{"formula": "BaTe2F10", "sg": "C2/c, No. 15", "case": "mobile electrons", "xc": "HSE06 with spin–orbit coupling", "Seebeck coefficient at 600 K (doping 1e+18 per cm³) [μV/K]": -678, "Seebeck coefficient at 600 K (doping 1e+19 per cm³) [μV/K]": -479, "Seebeck coefficient at 600 K (doping 1e+20 per cm³) [μV/K]": -283, "Seebeck coefficient at 600 K (doping 1e+21 per cm³) [μV/K]": -98}
{"formula": "chalcopyrite AgAlSe2", "case": "positive charge carriers (holes)", "xc": "HSE06 with spin–orbit coupling", "Seebeck coefficient at 600 K (doping 1e+18 per cm³) [μV/K]": 702, "Seebeck coefficient at 600 K (doping 1e+19 per cm³) [μV/K]": 504, "Seebeck coefficient at 600 K (doping 1e+20 per cm³) [μV/K]": 314, "Seebeck coefficient at 600 K (doping 1e+21 per cm³) [μV/K]": 152}
{"formula": "CaWO4", "sg": "I41/a", "case": "electrons", "xc": "HSE06 with spin–orbit coupling", "Seebeck coefficient at 600 K (doping 1e+18 per cm³) [μV/K]": -760, "Seebeck coefficient at 600 K (doping 1e+19 per cm³) [μV/K]": -562, "Seebeck coefficient at 600 K (doping 1e+20 per cm³) [μV/K]": -365, "Seebeck coefficient at 600 K (doping 1e+21 per cm³) [μV/K]": -181}
{"formula": "ZnHfN2", "sg": "P3m1", "case": "electrons", "xc": "r2SCAN with spin–orbit coupling", "Seebeck coefficient at 600 K (doping 1e+18 per cm³) [μV/K]": -797, "Seebeck coefficient at 600 K (doping 1e+19 per cm³) [μV/K]": -599, "Seebeck coefficient at 600 K (doping 1e+20 per cm³) [μV/K]": -401, "Seebeck coefficient at 600 K (doping 1e+21 per cm³) [μV/K]": -203}
{"formula": "Sr3Ge2B6O16", "sg": "P-1, No. 2", "case": "mobile electrons", "xc": "r2SCAN with spin–orbit coupling", "Seebeck coefficient at 600 K (doping 1e+18 per cm³) [μV/K]": -523, "Seebeck coefficient at 600 K (doping 1e+19 per cm³) [μV/K]": -327, "Seebeck coefficient at 600 K (doping 1e+20 per cm³) [μV/K]": -147, "Seebeck coefficient at 600 K (doping 1e+21 per cm³) [μV/K]": -35}
{"formula": "SrCaMgAsP", "sg": "Cmc21, No. 36", "case": "mobile electrons", "xc": "HSE06 with spin–orbit coupling", "Seebeck coefficient at 600 K (doping 1e+18 per cm³) [μV/K]": -486, "Seebeck coefficient at 600 K (doping 1e+19 per cm³) [μV/K]": -291, "Seebeck coefficient at 600 K (doping 1e+20 per cm³) [μV/K]": -121, "Seebeck coefficient at 600 K (doping 1e+21 per cm³) [μV/K]": -53}
{"formula": "Sn5TeSe4", "sg": "C2/m", "case": "electrons", "xc": "r2SCAN with spin–orbit coupling", "remark": "The undoped crystal's own electrons and holes change the coefficient by 10 μV/K or more up to 10¹⁸ per cm³ at 300 K, up to 10¹⁹ at 600 K and up to 10²⁰ at 900 K, and the second set's often at heavier doping and lower temperature too. Those values hang on the gap, and on giving electrons and holes the same relaxation time. r2SCAN usually makes a gap too narrow. HSE06 gives these bands a gap of 0.14 eV", "Seebeck coefficient at 600 K (doping 1e+18 per cm³) [μV/K]": -40, "Seebeck coefficient at 600 K (doping 1e+19 per cm³) [μV/K]": -135, "Seebeck coefficient at 600 K (doping 1e+20 per cm³) [μV/K]": -171, "Seebeck coefficient at 600 K (doping 1e+21 per cm³) [μV/K]": -57}
{"formula": "ordered Mg0.25Zn0.75O", "sg": "Cm, No. 8", "case": "positive charge carriers (holes)", "xc": "HSE06 with spin–orbit coupling", "Seebeck coefficient at 600 K (doping 1e+18 per cm³) [μV/K]": 766, "Seebeck coefficient at 600 K (doping 1e+19 per cm³) [μV/K]": 568, "Seebeck coefficient at 600 K (doping 1e+20 per cm³) [μV/K]": 372, "Seebeck coefficient at 600 K (doping 1e+21 per cm³) [μV/K]": 189}